DFT results

| crystal | theory | Ti-N distance (new bond in the first product) [Å] | Ti-N Mayer bond order (new bond in the first product) | Hirshfeld charge on the Ti in the first product [e] | H-N distance (new bond in the second product) [Å] | H-N Mayer bond order (new bond in the second product) |
|---|---|---|---|---|---|---|
| gas-phase protolysis Ti(N(CH3)2)4 + (CH3)3CNH2 → Ti((CH3)3CNH)(N(CH3)2)3 + HN(CH3)2 | ωB97X-D3(BJ) | 1.91 | 1.03 | 0.50 | 1.01 | 0.98 |